Calculated properties

Task: estimate the HSE06 on r²SCAN geometries result for a Ga atom (bonded to 5 O at 1.90 to 1.99 Å) in amorphous InGaZnO4 with a low mass density of 4.75 g cm⁻³ (quenched sample no. 5, free of defects) (remark: such values missed their lab check; a learned potential made the glass).
Answer: gallium-71 quadrupolar coupling C_Q 11.7 MHz